Calculations on Ta$_2$GaC [No. 166] with DFT-r2SCAN yield an electrons per atom (filled shells, Ta 5d) of 3.9, a band centre from the Fermi level (filled shells, Ta 5d) of -3.78 eV, an electrons per atom (filled shells, Ga 4s) of 1.1, a band centre from the Fermi level (filled shells, Ga 4s) of -7.00 eV, an electrons per atom (filled shells, Ga 4p) of 2.3 and a band centre from the Fermi level (filled shells, Ga 4p) of -3.61 eV.